We ran r²SCAN on the Hf-Au-Zn compound Hf$_{2}$Au$_{8}$Zn (space group #71) and found that its density of states within about 0.4 eV of the Fermi level is 0.301 states/eV per atom.
When a (100)-oriented surface of strontium gold silver germanide (SrAu$_{2}$AgGe) (space group #44) (8.8 Å slab) is calculated with HSE, the calculated band gap is 0.00 eV.